We ran HSE06 ΔSCF on r2SCAN+rVV10 geometries on a C atom (in C12H16HfN; bonded to 3 H and C; one of 2 alike) of the adsorbed product of the step O-Hf(MeCp)2(OMe)* + NH3 → O-Hf(MeCp)2(NH2)* + MeOH (earlier: Hf(MeCp)2Me(OMe) binds at O-H and loses Me as CH4) on (101) face of alpha-cristobalite SiO₂ carrying 4.9 hydroxyls per square nanometre as single silanols (surface coverage 0.61 nm⁻²) (remark: not checked against measurements; the product may have lower forms) and found that its core-level C 1s binding-energy shift (relative to C bonded to 3 H and C in gaseous Hf(MeCp)2Me(OMe)) is 0.33 eV.
When an Al atom (in C4H10AlO2; bonded to 2 O, and to 3 O of the surface) of the adsorbed product of the step O-AlMe(OiPr)* + H2O2 → O-Al(OMe)(OiPr)* + H2O (earlier: AlMe2(OiPr) monomer binds at O-H and loses Me as CH4) on hydroxylated α-Al₂O₃(0001) surface with 15.3 bridging OH groups per nm² (surface coverage 0.73 nm⁻²) is calculated with r2SCAN ΔSCF on r2SCAN+rVV10 geometries (remark: not checked against measurements; the product may have lower forms), the Al 2p3/2 XPS chemical shift with respect to Al bound to O and 2 C in gas-phase dimethylaluminium isopropoxide is -1.78 eV, the initial-state part of the Al 2p3/2 shift (relative to Al bonded to O and 2 C in gaseous AlMe2(OiPr)) is -0.96 eV and the screening (final-state) part of the Al 2p3/2 binding-energy shift vs. Al bonded to O and 2 C in gas-phase dimethylaluminum isopropoxide is -0.82 eV.
We ran RPBE//rev-vdW-DF2 on the dissociation of adsorbed NH₃ into adsorbed NH₂ and H on the Rh(111) surface precovered with 1.9 MeCp ligands per nm² (supercell area of 1.57 nm²) (remark: the clean surface's cell may differ in width) and found that its transition-state destabilization relative to the clean surface, both energies referenced to the gas (positive = less stable) is 0.10 eV.
We ran r2SCAN ΔSCF on HSE06 geometries on an O atom (bonded to 3 Zr at 1.94 to 2.27 Å; 2.5 Å from the defect's centre; 3.4 Å into the amorphous ZrO2 from the SiO2/ZrO2 interface nearest the channel's lower face) at interstitial O (charge -2; 3.2 Å into the amorphous ZrO2 from the SiO2/ZrO2 interface nearest the channel's lower face) in a stack of ZrO₂/SiO₂/Si(001) (remark: atoms' shifts narrowly missed their lab check; one small model of the interface; includes a wider rearrangement of the stack; includes this model's interface dipole) and found that its O 1s core-level shift (CLS) referenced to the mean binding energy within the a-SiO₂ on the channel's upper side in the absence of the defect is -1.77 eV.
We ran DFT (r2SCAN) on an extra Mo atom in densified amorphous SiO2 (charge +2, mean over cells' lowest sites) (remark: this method missed its lab check; the glass is a bond-switching model) and found that its dNN of Mo is 2.10 angstrom.
We ran RPBE on a single Zr adatom at a B-type step on Zr(0001) (remark: the same calculation in r2SCAN+rVV10 missed its lab check on barriers; the program warned about an electronic state; the slab's magnetism may be an artefact) and found that its activation energy for adatom hopping on the upper terrace is 0.015 eV, its energy barrier for hops parallel to the step, at its lower edge is 0.239 eV, its step-descent barrier by hopping, from the upper step edge is 1.326 eV, its step-edge (Ehrlich–Schwoebel) barrier for interlayer hopping, descent saddle minus terrace saddle is 1.212 eV, its push-out barrier for step descent, from the upper edge is 0.185 eV and its excess energy of the exchange-descent transition state over the terrace-diffusion transition state is 0.072 eV.
When Al on Si's site next to P on Si's site in ZrSiO4 (I41/amd) (in its lowest form at each charge) is calculated with hybrid DFT (HSE06) (remark: the pair may not be bound; not checked against measurements), the (0/-2) charge transition level above the VBM at -1.5% hydrostatic volume change is 5.955 eV, the (0/-2) charge transition level above the VBM at +1.5% hydrostatic volume change is 5.781 eV, the CTL (0/-2) referenced to the valence band edge, -2% in-plane biaxial strain on (001) is 5.912 eV, the CTL (0/-2) referenced to the valence band edge, +2% in-plane biaxial strain on (001) is 5.815 eV, the ε(0/-2) − E_VBM for the lowest-energy orientation under [100] uniaxial stress at -1% strain is 5.876 eV and the ε(0/-2) − E_VBM for the lowest-energy orientation under [100] uniaxial stress at +1% strain is 5.851 eV.
We ran ωB97X-D3(BJ) on the transition state of the gas-phase ligand exchange Co(Me-amd)2 + Al(CH3)3 → Co(Me-amd)(CH3) + Al(Me-amd)(CH3)2 (quartet path, step 2 of 2; Me-amd: N,N'-dimethylacetamidinate) and found that its distance between the Co and N atoms whose bond is broken in the reaction is 2.05 angstrom, its Mayer bond order of the Co–N bond broken in the reaction is 0.36, its distance between the Al and C atoms whose bond is broken in the reaction is 2.49 angstrom, its Mayer bond order of the Al–C bond broken in the reaction is 0.31, its distance between the Co and C atoms that become bonded in the reaction is 2.06 angstrom and its Co-C Mayer bond order (bond formed by the reaction) is 0.79.
When Al on Y's site next to Hf on Y's site in cubic Y2O3 (Ia-3) (charge 0, spin 1/2, on the Y site with 6 O at a mean 2.28 Å and the Y site with 6 O at a mean 2.28 Å, about C1 symmetry, nucleus: O with 4 Y at 2.23 to 2.31 Å, 4.09 Å from the atom with the most spin) is calculated with DD-PBE0 on HSE06 geometries, the ¹⁷O Fermi contact term is -22.0 MHz, the A_dip(¹⁷O) (A∥ = A_iso + 2A_dip) is -4.26 MHz and the net unpaired spin inside the atomic Voronoi polyhedron is 0.077 electrons.
When gaseous GeMe3(dmp) (name: (3-dimethylaminopropyl)trimethylgermane) is calculated with ωB97M-V without VV10//ωB97X-D3(BJ), the total dipole moment is 0.68 D.
When Ti–CH₃CH(CH₃)O bond scission in surface-bound Ti(CH₃CH(CH₃)O)4, yielding Ti(CH₃CH(CH₃)O)3* and CH₃CH(CH₃)O*, on the Si-terminated (111) facet of C54-phase TiSi₂ with 4.4 coadsorbed I atoms per nm² (supercell area of 1.82 nm²) is calculated with RPBE//rev-vdW-DF2 (remark: the surface itself rearranges; the layer rearranges into a higher form than its reference, and a lower one may exist; only an estimate, as no saddle converged; it binds differently on the clean surface), the transition-state destabilization relative to the clean surface, both energies referenced to the gas (positive = less stable) is 1.87 eV.
When interstitial Cu at the Te core of the Frank partial of interstitial type in CdTe (F4̄3m) (b = 1/3⟨111⟩, line direction ⟨110⟩, stacking fault on (111), lowest-energy core structure found, one defect per 18.5 Å of dislocation line) is calculated with HSE06 on r2SCAN geometries (remark: the same calculation in r2SCAN missed its lab check in Si; the clean core has a lower form, which was corrected for; the core shifts or is rebuilt, so it depends on the defects' spacing; includes the potential of a charged line, which depends on the cell), the Eb to the dislocation (q = +1, Eb > 0 attractive) is 1.08 eV.
When the vacancy–silicon complex (V_O–Si_Hf) in baddeleyite-type HfO₂ (O site with 3 Hf ligands, mean bond length 2.08 Å, net spin moment 0 μB when the charge is -2 and 1 μB when it is -3, metastable geometry at charge -2) is calculated with DD-r2SCAN (remark: it has rearranged away from the named sites; a lower electronic state was found; one charge is never the lowest (negative U); from an extrapolated curve; such barriers missed their lab check, and real ones can be far lower), the classical barrier for electron capture at charge state -2 (configuration-coordinate diagram) is 0.07 eV and the Marcus-theory energy barrier to electron capture, initial charge -2 is 0.01 eV.
We ran r2SCAN-D4/SMD//B3LYP-D4 with no outer waters on the aqueous conversion of [TeO2(C2H4NO2)2(OH)]⁻ (distorted octahedral, singlet, ligand bound by 2 amine N and 1 carboxyl O) to [TeO2(C2H4NO2)(C2H5NO2)(OH)2]⁻ (octahedral, singlet, ligand bound by 1 amine N and 1 carboxyl O, protonated at amine N) (balanced by liquid water; ligand, in any protonation state: glycinate) (remark: not checked against measurements) and found that its standard free energy change ΔG° at 25 °C is 5.5 kJ mol⁻¹.
When an O atom (bonded to 1 In and 3 Ga; to 1 In and 2 Ga without the defect; 3.26 Å from the defect) at interstitial H (charge +1; as a hydroxyl; nearest metals Ga at 2.3 Å, Ga at 2.7 Å, In at 2.7 Å, Ga at 2.8 Å and Ga at 2.9 Å) in amorphous In-Ga-O with In:Ga = 1:2 is calculated with HSE06 on r2SCAN geometries (remark: such values missed their lab check; a learned potential made the glass; includes a lasting rearrangement of the glass), the ¹⁷O quadrupolar coupling constant C_Q is 4.21 MHz.
We ran ωB97M-V/SMD//B3LYP-D4 on the first-formed intermediate in the aqueous reaction of HF with the SiO₂ model cluster Si(OH)F₂-OSiH₃ that cleaves the silicon–oxygen bond (1 further explicit water, etchant at 1 mol/L, associative path; at this point: adduct) and found that its Wiberg bond index of the Si–O bond to the leaving group is 0.59, its partial charge on the central Si from IAO population analysis is 2.01 e and its IAO charge on the leaving O is -0.95 e.
We ran PBEsol ΔSCF on r2SCAN geometries on the hydrogen–vacancy complex (Hᵢ–V_W) in 2H-WSe₂ (P6₃/mmc) (2H polytype, at the measured lattice, charge +1, atom: Se with 2 W at 2.46 to 2.55 Å, 2.6 Å from the defect) (remark: such values missed their lab check, which had only other elements; the ground state's spin is unsure; less sure, as charge may have moved towards the hole) and found that its EB(Se 3d) − EB(Se 3d, perfect crystal) is -0.72 eV.
We ran RPBE//r2SCAN+rVV10 on the etch step H(g) → H (on the site's neighbour Si), with the surface's Si-Si parted (the first reaction of H• near the Ge-Si back bond of (*Ge)(*Si)(*SiCl)GeCl) on Si0.5Ge0.5(100)-(2×1), with one Cl on each dimer atom (near the site: one Si that starts bonded to Si at 2.35, Si at 2.37, Si at 2.38 and Ge at 2.41 Å, 1.22 nm² cell) (remark: r2SCAN+rVV10 missed its lab check on barriers; another bond may react more easily; one random arrangement of the alloy; semilocal DFT tends to lower or remove radicals' barriers; the saddle may be that of another motion) and found that its activation energy from the adsorbed state is 0.13 eV, its relative TS energy (separated reactants = 0) is 0.19 eV, its energy barrier for the reverse reaction is 1.03 eV and its overall energy barrier (largest rise from any state to a later one) is 0.19 eV.
When polar orthorhombic Hf₀.₂₅Zr₀.₇₅O₂ (space group 29) with cation-site Ba at 3.12% and compensating O vacancies on 1.56% of the O sublattice (at zero stress, single quasirandom Zr₂₄Hf₇BaO₆₃ supercell without domain walls, tensor axes: 1 long axis, 3 along P (P = 0 in fluorite)) is calculated with hybrid DFT (HSE06) (remark: not checked against measurements), the piezoelectric modulus e33 is -1.34 C/m2, the piezoelectric modulus e31 is -1.99 C/m2, the piezoelectric modulus e32 is -1.84 C/m2, the piezoelectric modulus e15 is -0.36 C/m2 and the piezoelectric modulus e24 is 0.52 C/m2.
We ran DFT (r2SCAN) on a C-site vacancy close to the SiO₂/4H-SiC interface, model 3 with SiO₂ on both polar faces (1.2 Å into the 4H-SiC from interface 1, the Si face, (0001), of 4H-SiC against SiO2, at a site bonded to 4 Si, Fermi level at the VBM of 4H-SiC, against graphite) (remark: one site in one model; not checked against measurements) and found that its ΔHf (q = 0) is 4.22 eV and its ΔHf (q = -1) is 6.54 eV.
When the sulfur–boron complex (S_C–B_C) in 4H-SiC (P6₃mc) (4H polytype, charge 0, spin 1/2, on the hexagonal site of C and the quasi-cubic site of C, about C1 symmetry, nucleus: Si with 4 C at 1.88 to 1.89 Å, 2.72 Å from the atom with the most spin) is calculated with hybrid DFT (HSE06) (remark: probably depends on the cell's size), the net unpaired spin inside the atomic Voronoi polyhedron is 0.057 electrons, the atomic s spin population ρs (PAW sphere) is 0.003 electrons, the PAW-sphere p spin population of the atom is 0.005 electrons and the d-orbital spin population in the atom's PAW sphere is 0.011 electrons.
We ran a mean-field microkinetic model on rev-vdW-DF2 (worse than guessing on published processes) on thermal ALD of Mo on Mo(321) from Mo(PhEt)2, then H2O (doses: 10 Pa for 2 s then 100 Pa for 10 s, with 5 s purges, PhEt: ethylbenzene) (remark: this model missed its lab check; every site acts as a step edge in the model; the precursor already loosens a ligand as it lands; the model has no sink for the precursor's carbon, so any that stays limits growth; saturation is unsure, as dense layers rebuild the surface; rests on which adsorbates are assumed to crowd each other; the precursor may go on decomposing, so the real window may end far lower; the film may be impure; by-products leave only because the model's crowding weakens their binding) and found that its ALD window lower temperature limit, 50–400 °C scan is 325 °C.
We ran r2SCAN+rVV10 on the reaction In-O + H2S → In-SH + H-O of one molecule with one In-O bond in amorphous In2O3 (at one 2.15 Å bond picked as typical, with the attacked In bonded to 6 O, and the leaving O to 3 In at angles of 90° and 119° to the bond) (remark: a learned potential made the glass) and found that its calculated Γ-point band gap of the cell before the molecule is introduced is 1.03 eV.
When Ba on Li's site in ferroelectric LiTaO3 (R3c) is calculated with DD-RSH-CAM, the Ba–O nearest-neighbour bond length for charge +1 is 2.37 angstrom, the Ba off-site displacement, q = +1 is 0.50 angstrom, the Ba–O nearest-neighbour bond length for charge 0 is 2.38 angstrom and the Ba off-site displacement, q = 0 is 0.47 angstrom.
When an ordered monolayer of the carboxylic acid C13H26O2 (R-COOH → RCOO* + ½ H2, R = dodecyl) on bare WC(0001), ending in W (areal density 4.55 nm⁻², 1-molecule supercell) is calculated with BEEF-vdW on rev-vdW-DF2 geometries (remark: not checked against measurements; a carboxylate has bent over, and binds through its carbon too), the average reaction energy per adsorbate (uncoated surface and gas as reference, negative = favourable) is -2.05 eV.
We ran r2SCAN+rVV10 on the band of the twist of GeH2 bonded to Ge and Si (mixed with the wag of GeH2 bonded to Ge and Si; one mode per cell) at the reacting site after the step Ge2H6(g) → Ge2H5* + H* (at the two atoms of one dimer (bare Si and bare Si)) on otherwise hydrogen-saturated 2×1 silicon (001) surface (2.4 nm² surface cell) (remark: the product may have lower forms) and found that its harmonic frequency is 652 cm⁻¹ and its harmonic frequency with H replaced by D is 468 cm⁻¹.
When the vacancy–germanium complex (V_N–Ge_Al) in wurtzite AlN (P6₃mc) (N↑ − N↓ equivalent to 0 μB at q = 0 and 1 μB at q = -1, higher-lying local minimum at q = 0) is calculated with DD-r2SCAN (remark: one charge is never the lowest (negative U); such values missed their lab check), the photoluminescence linewidth at 0 K for recombination of a valence-band hole with the defect in charge state -1 is 0.54 eV.
When Zr(C₂H₅)Br₃* → ZrBr₃* + C₂H₅* on D0₂₃ ZrAl₃(110) (Al-terminated) is calculated with harmonic transition-state theory on RPBE//rev-vdW-DF2, the base-10 logarithm of the forward reaction rate constant in s⁻¹ at 200 °C is 9.8, the base-10 logarithm of the forward reaction rate constant in s⁻¹ at 300 °C is 10.5, the base-10 logarithm of the forward reaction rate constant in s⁻¹ at 400 °C is 11.0 and the common logarithm of the rate constant of the back reaction in s⁻¹ per site, at 300 °C and unit coverages is 9.9.
When an ordered monolayer of the thiol C10H5F17S (R-SH → RS* + ½ H2, R = 1H,1H,2H,2H-perfluorodecyl) on uncoated W₂N(001) in the tetragonal β-Mo₂N structure type (areal density 2.18 nm⁻², 2-molecule supercell) is calculated with optB88-vdW on rev-vdW-DF2 geometries (remark: not checked against measurements; the uncoated surface has a lower, rebuilt form), the average reaction energy per adsorbate (uncoated surface and gas as reference, negative = favourable) is -3.20 eV.
We ran DFT (r2SCAN) on TiB₂ (P6/mmm) (AlB₂ prototype, [0001] tensile loading, all other stresses zero) (remark: past the first instability in r2SCAN) and found that its stiffness of the softest long-wavelength acoustic mode at a tensile strain of 27.5% is 47.5 GPa.
When CH₃ on CH₃-precovered (7.8 nm⁻²) Al/Ir-terminated IrAl(110) (supercell area of 1.02 nm²) is calculated with rev-vdW-DF2 (remark: this method missed its lab check on clean surfaces), the ΔE_ads (negative for stable adsorption) is -0.96 eV and the change in adsorption energy relative to the clean surface (positive = weaker binding) is 1.08 eV.
We ran r2SCAN+rVV10 on polar orthorhombic Hf₀.₅Zr₀.₅O₂ (space group 29) with cation-site Ba at 3.12% and compensating O vacancies on 1.56% of the O sublattice ((001)-oriented film at +1% epitaxial strain, biaxial, one Zr₁₆Hf₁₅BaO₆₃ special quasirandom structure, uniform switching through the Pbcm phase, oxygen ions passing through the cation planes) and found that its saddle-point volume per cation site is 33.41 Å³ and its calculated band gap (at the transition state) is 3.8 eV.